Computed values

OH-terminated amorphous Al2O3 (7.2 OH nm⁻²), MoOCl4 adsorbed on a full inhibitor layer of (dimethylamino)trimethylsilane (bound by SiMe3(NMe2) + H* → SiC3H9* + C2H7N; 2.7 per nm²), less one molecule per cell,, in-plane cell area 1.11 nm² by optB88-vdW//r2SCAN+rVV10 (remark: not checked against measurements; one patch of a glass that a learned potential made; the slab has a lower form) → molecular ΔE_ads (negative for binding) -1.02 eV
bare TiN(100) surface, MoCl5 adsorbed on a full inhibitor layer of thiophene (bound by thiophene → C4H3S* + ½ H2; 3.9 per nm²), in-plane cell area 1.78 nm² by rev-vdW-DF2//r2SCAN+rVV10 (remark: not checked against measurements) → molecular ΔE_ads (negative for binding) -2.12 eV
amorphous WO3 with an OH density of 4.1 nm⁻², as a model of native W oxide, MoCl5 adsorbed on a full inhibitor layer of bis(dimethylamino)dimethylsilane (bound by SiMe2(NMe2)2 + 2 H* → SiC4H13N* + C2H7N; 2.0 per nm²), in-plane cell area 1.46 nm² by optB88-vdW//r2SCAN+rVV10 (remark: not checked against measurements; one patch of a glass that a learned potential made; other bonds change too) → molecular ΔE_ads (negative for binding) -0.84 eV
clean (110) surface of molybdenum, tetrakis(dimethylamido)molybdenum adsorbed, in-plane cell area 1.12 nm² by rev-vdW-DF2//r2SCAN+rVV10 (remark: this method missed its lab check on desorption; the adsorbed molecule has a nearly broken bond) → molecular ΔE_ads (negative for binding) -3.89 eV
amorphous Si2N2O (1.7 NH2/nm², 3.4 OH/nm², 3.4 NH/nm²), SnCl4 adsorbed, in-plane cell area 1.18 nm² by r2SCAN+rVV10 (remark: not checked against measurements; one patch of a glass that a learned potential made; the slab has a lower form) → molecular ΔE_ads (negative for binding) -1.39 eV
Cu2O(100) with 5.6 bridging OH per nm² (a model of copper's native oxide), bis(tert-butylimido)bis(dimethylamido)molybdenum adsorbed, 1.43 nm² cell by HSE06-D3(BJ)//r2SCAN+rVV10 (remark: not checked against measurements) → molecular ΔE_ads (negative for binding) -1.46 eV
amorphous MoO3 with 4.1 OH per nm² (a model of molybdenum's native oxide), (ethylcyclopentadienyl)(pyrrolyl)ruthenium adsorbed, 1.46 nm² cell by HSE06-D3(BJ)//r2SCAN+rVV10 (remark: not checked against measurements; one patch of a glass that a learned potential made) → molecular ΔE_ads (negative for binding) -1.34 eV
amorphous Si3N4 with 4.3×10¹⁴ cm⁻² NH2 and 4.3×10¹⁴ cm⁻² NH, tricarbonyl(cycloheptatriene)molybdenum adsorbed on a full inhibitor layer of acetylacetone (enol) (bound by Hacac + NH2* → C5H7O2* + NH3; 3.4 per nm²), less one molecule per cell,, in-plane cell area 1.16 nm² by HSE06-D3(BJ)//r2SCAN+rVV10 (remark: not checked against measurements; one patch of a glass that a learned potential made; the slab has a lower form) → molecular ΔE_ads (negative for binding) -0.71 eV
OH-terminated amorphous TiO2 (4.1 OH nm⁻²), dichlorobis(cyclopentadienyl)hafnium adsorbed, in-plane cell area 1.46 nm² by ωB97M-V//r2SCAN+rVV10 (remark: not checked against measurements; one patch of a glass that a learned potential made) → molecular ΔE_ads (negative for binding) -1.52 eV
dehydrated surface of amorphous SiO2 bearing strained, exposed Si centers and 1.4 free OH groups per square nanometer, aniline adsorbed, in-plane cell area 1.45 nm² by r2SCAN+rVV10 (remark: not checked against measurements; one patch of a glass that a learned potential made; the slab has a lower form) → molecular ΔE_ads (negative for binding) -1.78 eV
OH-terminated amorphous HfO2 (6.7 OH nm⁻²), (cyclopentadienyl)tris(dimethylamido)hafnium adsorbed on a full inhibitor layer of ethanethiol (bound by EtSH + OH* → C2H5S* + H2O; 3.3 per nm²), less one molecule per cell,, in-plane cell area 1.19 nm² by ωB97M-V//r2SCAN+rVV10 (remark: not checked against measurements; one patch of a glass that a learned potential made) → molecular ΔE_ads (negative for binding) -1.40 eV
clean (111) surface of copper, (cyclopentadienyl)tris(dimethylamido)hafnium adsorbed on a full inhibitor layer of butylamine (bound by BuNH2 → C4H10N* + ½ H2; 6.1 per nm²), less one molecule per cell,, in-plane cell area 1.48 nm² by optB88-vdW//r2SCAN+rVV10 (remark: not checked against measurements) → molecular ΔE_ads (negative for binding) -0.78 eV
bare cubic TaN(100), distorted, H2 adsorbed, 1.54 nm² cell by RPBE//r2SCAN+rVV10 (remark: not checked against measurements; a structure isn't fully relaxed; its electronic state is in doubt; the ideal slab's distortion is peculiar to this cell) → molecular ΔE_ads (negative for binding) 0.14 eV
bare W(110), HfCl4 adsorbed on a full inhibitor layer of pyrrole (bound by pyrrole → C4H4N* + ½ H2; 4.7 per nm²), less one molecule per cell,, 1.48 nm² cell by rev-vdW-DF2//r2SCAN+rVV10 (remark: not checked against measurements) → molecular ΔE_ads (negative for binding) -1.22 eV
bare Ru(0001), methoxo(methyl)bis(methylcyclopentadienyl)hafnium adsorbed, 1.01 nm² cell by RPBE//r2SCAN+rVV10 (remark: not checked against measurements; crowded by its periodic images; the adsorbed molecule has a nearly broken bond) → molecular ΔE_ads (negative for binding) 1.36 eV
hydroxylated monoclinic ZrO2 (-111) surface with a bridging OH density of 4.5 nm⁻², tricarbonyl(trimethylenemethane)ruthenium adsorbed on a full inhibitor layer of (dimethylamino)trimethylsilane (bound by SiMe3(NMe2) + H* → SiC3H9* + C2H7N; 3.0 per nm²), less one molecule per cell,, in-plane cell area 1.33 nm² by ωB97M-V//r2SCAN+rVV10 (remark: not checked against measurements) → molecular ΔE_ads (negative for binding) -0.86 eV
bare WC(0001), ending in W, bis(ethylcyclopentadienyl)ruthenium adsorbed, in-plane cell area 0.88 nm² by r2SCAN+rVV10 (remark: not checked against measurements; crowded by its periodic images; the adsorbed molecule has a nearly broken bond) → molecular ΔE_ads (negative for binding) -3.23 eV
clean (111) surface of platinum, H2O adsorbed on a full inhibitor layer of (dimethylamino)trimethylsilane (bound by SiMe3(NMe2) → SiC5H14N* + ½ H2; 1.8 per nm²), in-plane cell area 1.67 nm² by rev-vdW-DF2//r2SCAN+rVV10 (remark: r2SCAN+rVV10 missed its lab check on layers' densities and losses) → molecular ΔE_ads (negative for binding) -0.30 eV
clean (0001) surface of cobalt, MoO2Cl2 adsorbed on a full inhibitor layer of butanethiol (bound by BuSH → C4H9S* + ½ H2; 6.1 per nm²), in-plane cell area 1.47 nm² by r2SCAN+rVV10 (remark: not checked against measurements) → molecular ΔE_ads (negative for binding) -0.54 eV
H-passivated Si(100)-2×1 with each dimer atom bonded to one H, SiH4 adsorbed, in-plane cell area 1.18 nm² by r2SCAN+rVV10 (remark: not checked against measurements) → molecular ΔE_ads (negative for binding) -0.19 eV